First-principles data

Calculations on the reaction HCHO* → HCO* + H* on Ir(111) precovered with 7.8 CO per nm² (1.03 nm² cell) with RPBE//rev-vdW-DF2 (remark: the layer rearranges into a higher form than its reference, and a lower one may exist; the saddle is mainly another motion than the bond's breaking; the clean surface's value is doubtful) yield an energy of the transition state less that on the clean surface, both relative to the gas of 0.78 eV. With optB88-vdW//rev-vdW-DF2, we obtain for the reaction CH3OH* → CH2OH* + H* on Ru(10-15) precovered with 1.8 (EtCp) per nm² (1.69 nm² cell) (remark: the same calculation in rev-vdW-DF2 missed its lab check on clean surfaces' barriers; the clean surface's cell may differ in width) an energy of the transition state less that on the clean surface, both relative to the gas of 0.36 eV. Calculations on the surface reaction H2O2_ads → OOH_ads + H_ads on Mo(110) with 8.9 × 10¹⁴ cm⁻² of preadsorbed Cl (periodic surface cell of 1.12 square nanometres) with rev-vdW-DF2 (remark: this method missed its lab check on clean surfaces' barriers; only an estimate, as no saddle converged; a reactant or product has no intact minimum; the clean surface's value is doubtful) yield an energy of the transition state less that on the clean surface, both relative to the gas of 1.55 eV. With rev-vdW-DF2, we obtain for the reaction Rh(EtCp)(CO)2* + H* → Rh(CO)2* + EtCpH* on Rh(111) precovered with 10.2 H per nm² (1.57 nm² cell, EtCpH: 1-ethylcyclopentadiene) (remark: this method missed its lab check on clean surfaces' barriers; the barrier may be too high, as the path starts above the reactants' lowest state; the clean surface's value is doubtful; the clean surface's cell may differ in width) an energy of the transition state less that on the clean surface, both relative to the gas of 1.09 eV. With r2SCAN+rVV10//rev-vdW-DF2, we obtain for the reaction Co(iPr-amd)2* → Co(CH3CH(CH3)NC(CH3)NC(CH3)CH3)(iPr-amd)* + H* on Co/Si-terminated CoSi(100) precovered with 2.6 CH3 per nm² (1.56 nm² cell, iPr-amd: N,N'-diisopropylacetamidinate) (remark: the same calculation in rev-vdW-DF2 missed its lab check on clean surfaces' barriers; the barrier may be far too high, as the path may not begin at the reactant's lowest pose; the energy of spin polarization is rev-vdW-DF2's; the slab's lower magnetic state isn't used; may be bound too weakly, as this method favours another spin; it binds differently on the clean surface) an energy of the transition state less that on the clean surface, both relative to the gas of 1.56 eV.